DFT results

Q: What does DFT-r2SCAN give for Sr2MgPbTe4 (space group P2/m, No. 10)?
A: The Mg-site bond length averaged over the 6 nearest neighbours is 3.110 Å.

Q: What does DFT-r2SCAN give for MgPb2Br5Cl (space group Cm, No. 8)?
A: The Mg-site bond length averaged over the 6 nearest neighbours is 2.697 Å.